Computed values

LAK on r2SCAN geometries predicts that an O atom (bonded to 2 Ga and 1 Zn; 3.68 Å from the defect) at interstitial H (charge -1; as a hydroxyl; nearest metals Zn at 2.3 Å, Ga at 2.3 Å, Ga at 2.4 Å, Ga at 2.7 Å and Ga at 3.0 Å) in a-Ga-Zn-O (cation ratio Ga:Zn = 5:1) (remark: such values missed their lab check; a learned potential made the glass; metals trap two of the electrons; includes a lasting rearrangement of the glass) has a quadrupole coupling C_Q of ¹⁷O of 5.69 MHz.